DFT results

## a 5-layer stack of WS2 in AbA CaC BcB AbA BaB stacking, sites lettered from the bottom, anions in capitals
rev-vdW-DF2 results
remark: not checked against measurements; this method probably binds layers somewhat too strongly
interlayer binding energy (per interface): 22.63 meV/Å²

## 5-layer stack of InSe in AbbA BccB AbbA BccB CaaC stacking, atomic planes listed from the bottom, A/B/C for anions and a/b/c for cations
DFT (LDA) results
remark: not checked against measurements; the LDA lacks long-range dispersion
interlayer binding energy (per interface): 10.19 meV/Å²

## 6-layer WSe$_2$ with the layer registry AbA/BcB/CaC/BcB/CaC/AbA, atomic planes listed from the bottom, A/B/C for anions and a/b/c for cations
r2SCAN+rVV10 results
remark: not checked against measurements
interlayer binding energy (per interface): 21.92 meV/Å²